DFT-r2SCAN gives recoil-free γ-ray resonance absorption by antimony-121 in PdPrSb (space group P6_3/mmc) a Sb isomer shift relative to InSb of 2.12 mm/s, a Sb Mössbauer quadrupole coupling constant e²qQ of 3.46 mm/s, a Vzz(Sb) of -7.88 ×10²¹ V/m² and a quadrupole asymmetry parameter for antimony of 0.00.

DFT-r2SCAN gives Ta3Nb4Mo2 (space group C2/m) a maximum ρλ over the transport axes of 7.97 ×10⁻¹⁶ Ω m².

DFT-r2SCAN gives MoNi6Zn (space group P4/mmm) a small-sphere absorption in water over the 400–700 nm range of 9.6 μm²/μm³ and a small-sphere absorption in water over the 700–1350 nm range of 2.2 μm²/μm³.

DFT-r2SCAN gives NbNi12Sn3 (space group P4/mmm) an ε1 at 633 nm of -9.7 and an ε″(633 nm) of 23.

r2SCAN+U predicts that Br4CeRa (space group C2/c) has a volume of 35.9 Å³/atom.

DFT-r2SCAN gives LaPd2Sc (space group P4/mmm) an ε1 at 633 nm of -4.1 and an ε″(633 nm) of 15.

DFT-r2SCAN gives Rb2AgCdF6 (space group I4/mmm) a Vzz(Rb) of 0.96 ×10²¹ V/m², a quadrupole asymmetry parameter for rubidium of 0.00, a magnitude of e²qQ/h at the Rb site of 3.12 MHz, a highest Rb NQR frequency of 1.56 MHz, a Vzz(Ag) of -19.2 ×10²¹ V/m² and a quadrupole asymmetry parameter for silver of 0.00.

r2SCAN+rVV10 gives Cs2Mg2S3 (space group C2/m) a magnitude of e²qQ/h at the Mg site of 4.41 MHz and a highest Mg NQR frequency of 1.18 MHz.

r2SCAN+U gives Fe3NbV2(PO4)6 (space group R3) a number of electrons in occupied 3p states per P atom of 1.0, a centre of gravity of the occupied P 3p states with respect to the top of the valence band of -7.29 eV, a number of electrons in occupied 2p states per O atom of 5.1 and a centre of gravity of the occupied O 2p states with respect to the top of the valence band of -5.09 eV.

DFT-r2SCAN predicts that Mg6Co2In (space group Immm) has a maximum ρλ over the transport axes of 24.3 ×10⁻¹⁶ Ω m² and a spin polarization P of the electric current of 76 %.

r2SCAN+U predicts that CaMn2O4 marokite has a mean Bader effective charge QB of Ca of 1.58 e, a mean Bader effective charge QB of Mn of 1.78 e and a mean Bader effective charge QB of O of -1.29 e.

DFT-HSE06 predicts that F6GdK2Na (space group Fm-3m) has a calculated bandgap energy of 8.05 eV.

DFT-r2SCAN gives Pt2Si2Sm (space group P4/nmm) a mean Bader effective charge QB of Sm of 1.68 e, a mean Bader effective charge QB of Pt of -1.75 e and a mean Bader effective charge QB of Si of 0.91 e.

DFT-r2SCAN gives CdCuF6Zn (space group P-31c) a spacing between the uppermost valence band and the next one of like spin of 0.69 eV.

DFT-r2SCAN gives La4N2BrCl (space group P-6m2) a L* value of 76, a color coordinate a* of -1, a CIELAB b* of 62 and a CIELAB chroma C* of 62.

r2SCAN+U predicts that Br5KLiPu (space group C2/c) has an avg. Bader vol. (K) of 23.9 Å^3, an avg. Bader vol. (Li) of 4.0 Å^3, an avg. Bader vol. (Pu) of 21.6 Å^3 and an avg. Bader vol. (Br) of 44.8 Å^3.

DFT-r2SCAN predicts that Ga2LaNiRh (space group P4/nmm) has a plasma energy of 3.67 eV, a root-mean-square Fermi velocity of 4.38 ×10⁵ m/s, a resistivity–mean free path product (ρλ) of 17.1 ×10⁻¹⁶ Ω m², a minimum plasma energy ħω_p of 2.84 eV, a plasma frequency along the direction where it is highest of 4.01 eV and a ρ0λ along the best axis of 14.3 ×10⁻¹⁶ Ω m².

DFT-r2SCAN predicts that B4Ce (space group P4/mbm) has a bulk modulus of 180 GPa.

r2SCAN + spin-orbit coupling predicts that In3Li4O8Rh (space group R-3m) has a spin-orbit-induced spin splitting in the valence band of 0.00 meV, a valence-band spin-splitting coefficient α of 0.00 eV Å, a spin splitting ΔCB of 0.00 meV and a SOC-induced spin-splitting parameter α (conduction band) of 0.00 eV Å.

r2SCAN+rVV10 predicts that C8H2O4Cl4 (space group P2_1/c) has a heat of formation of -0.50 eV atom⁻¹.

DFT-r2SCAN gives CaPdSi3Sr (space group Fmmm) a heat of formation of -0.70 eV atom⁻¹.

DFT-HSE06 gives F6MgNb (space group C2/m) a calculated minimum vertical gap between the valence and conduction bands of 2.37 eV.

r2SCAN+U shifted to the HSE06 gap predicts that Li4MnNbW2O12 (space group P1) has a calculated E_onset − Eg of 0.69 eV, an E_onset (direct absorption, α = 10/μm) of 3.79 eV, an α at 589 nm (direct transitions only) of 0.00 per μm and an ideal PCE at 0.5 μm absorber thickness (direct transitions only) of 10.6 %.

DFT-r2SCAN gives AgPd3Si4Y2 (space group P-4m2) an unscreened free-electron (Drude) plasma energy of 5.26 eV, a lowest bare plasma energy over all polarisations of 4.28 eV, a lowest plasmon frequency of 16.43 eV, a −ε′/ε″ (633 nm) of 0.09, a solar energy absorption of an opaque layer of 42 % and a visible transmittance T_vis at a film thickness of 10 nm of 34 %.